DFT results

When a (10$\bar{1}$0)-oriented surface of K$_{2}$HfH$_{6}$ (P$\bar{6}$2m, no. 189) (16.3 Å thin film) is calculated with PBEsol, the ionization energy is 3.95 eV. We ran optB86b-vdW on the (0001) surface of MoIr3 (P63/mmc) (8.7 Å film) (remark: doubtful: it includes the strain energy of another functional's geometry) and found that its surface energy γ is 2.99 J m⁻². When Pd7Sn4Pb4 (Pm) is calculated with N12, the density of states within about 0.4 eV of the Fermi energy is 0.441 states/eV per atom. When AgZnIn (P3m1, no. 156) is calculated with PBEsol, the V/N is 18.5 Å^3/atom. We ran r2SCAN on tin substituting for silicon (Sn$_\text{Si}$) (site 5 of 8) in GeSi$_{8}$C (Cm, no. 8) (with 3.12% tin) and found that its a is 19.44 Å, its b is 3.716 Å, its c is 5.266 Å, its average distance from the impurity site to the 4 nearest atoms is 2.520 Å and its change in average atomic volume is 1.516 %. We ran PBEsol+DMFT on the (11-20) surface of NiGeO3 (R-3) (4.9 Å film) and found that its largest long-lived d-shell local moment in the paramagnetic state is 1.899 μ_B and its largest instantaneous d-shell magnetic moment is 1.929 μ_B. We ran vdW-DF2 on a neutral La vacancy in BaLaTe2 (P63/mmc) (32-atom cell, from the pure elements) (remark: doubtful: it includes the strain energy of another functional's geometry) and found that its energy of formation is 1.05 eV. When the (100) surface of IrCo (Pnma) (9.1 Å film) is calculated with r2SCAN, the computed band gap is 0.00 eV.